KHSi2O5 [Pnma] | DFT-r2SCAN | C44: 36.6 GPa | C55: 30.6 GPa | C66: 17.2 GPa
Rb2LiVCl6 [C2/m] | r2SCAN+U | C46: -0.6 GPa
Sr3Cr2O8 [C2] | r2SCAN+U | C44: 34.1 GPa | C55: 35.5 GPa | C66: 36.2 GPa | C15: 3.8 GPa | C25: -5.3 GPa | C35: 0.8 GPa
RbCuNpS3 [Cmcm] | DFT-r2SCAN | C44: 9.6 GPa | C55: 32.2 GPa | C66: 18.9 GPa